Computed values

HSE06 run on Ga dangling bond with N_3 back-bonding and an added Br, near the SiO2/GaN interface on the polar faces, interface 1 (SiO2 on Ga-polar GaN(0001)), 0.7 Å into the GaN (remark: one site in one model; one charge is only metastable; a lower structure may be missing; the passivant doesn't stay bonded at the defect; the defect moves or rebonds away from this site; its depth differs with its charge; this method missed its lab check) finished: Fermi level position above the GaN VBM where the stable charge state changes between -1 and -2 = 4.28 eV